formula, space group, system, functional, remark, result, experimental value
rhombohedral BaSr2Al3Si3H3, R3, -, LDA, -, hole conductivity effective mass (directional harmonic mean) 0.535 mₑ; shear modulus (VRH average) 44.30 GPa; Young's modulus (Voigt–Reuss–Hill average) 105.7 GPa; maximum zone-centre vibrational frequency of the computational cell 1212 cm^-1; enthalpy of mixing ΔH_mix from the P3m1 end members SrAlSiH and BaAlSiH 2.855 meV/atom; νH 0.194, -
Hg2S, Pn-3m, -, LAK, -, volume 39.4 Å3/atom, -
AlB2-type YB2, -, +2% uniaxial strain along [11-20], MACE-MPA-0 (machine-learned potential), -, minimum optical phonon frequency ω_min at the Γ point (imaginary modes negative) 319.6 cm^-1, -
tetragonal WMoCuAl5, P4/mmm, -, r2SCAN, -, elastic stiffness constant C33 329.3 GPa; elastic stiffness constant C44 118.1 GPa; νH 0.214; polycrystalline P-wave velocity 6.793 km s⁻¹; S-wave velocity of the polycrystalline material 4.096 km s⁻¹; Debye temperature ΘD from the average sound velocity 553.2 K, -
hexagonal ordered Ge0.5Si0.5C, P-6m2, "-3% uniaxial strain along [1-100], other dimensions held", PBE+D3, -, energy relative to the unstrained structure 20.78 meV/atom; uniaxial normal stress (compression negative) -14.38 GPa, -
Cu3Au-type TiZn3, -, -, PBEsol, -, elastic stiffness constant C44 86.09 GPa; νH 0.311; polycrystalline P-wave velocity 5.067 km s⁻¹; S-wave velocity of the polycrystalline material 2.655 km s⁻¹; Debye temperature ΘD from the average sound velocity 364.0 K, -
ScAlN2, P3m1, -, PBEsol, -, cell parameter a 3.328 angstrom; c lattice constant 5.101 angstrom; ρ_calc 3.392 g/cm³; ⟨dNN⟩ 1.940 angstrom; shortest Al–neighbor distance in the first coordination shell 1.884 angstrom; longest Al–neighbour distance in the first coordination sphere 1.978 angstrom, -
pyrite-type FeTe2, -, -, PBEsol, without LO-TO splitting, ω_max(Γ) 262 cm^-1, -
AlAs, -, -, LDA, -, me* 0.41 mₑ, electron mass 0.71 m_e (low temperature)
dolomite CaMgC2O6, R-3, at 6 GPa, PBEsol, -, change in cell volume -5.580 %, -
AgInSe2, R-3m, -, revPBE, -, density of electronic states g(E) within roughly 0.2 eV on either side of the Fermi level 0.313 states/eV per atom; mean Fermi speed 4.431 10⁵ m/s, -
HfZr2N3, P-3m1, -, PBEsol, -, elastic stiffness constant C33 442.2 GPa; elastic stiffness constant C44 201.7 GPa; orientationally averaged unscreened plasma frequency 8.202 eV; intraband plasma energy for polarisation parallel to the c axis 8.023 eV; directionally averaged resistivity–mean free path product 7.400 10⁻¹⁶ Ω m²; ρλ figure of merit for basal-plane transport 7.138 10⁻¹⁶ Ω m², -
trigonal Ni2Ga3, P-3m1, -, LDA, -, density of electronic states g(E) within roughly 0.2 eV on either side of the Fermi level 0.270 states/eV per atom, -
rhombohedral GeC, R-3m, -, PBEsol, -, calculated minimum direct energy gap 1.694 eV, -
trigonal CaCd2P2, P-3m1, -, LDA, -, hole conductivity effective mass (directional harmonic mean) 0.169 mₑ, -
hexagonal ordered Hf0.5Zr0.5N, P-6m2, -, PBEsol, -, volume 11.6 Å3/atom, -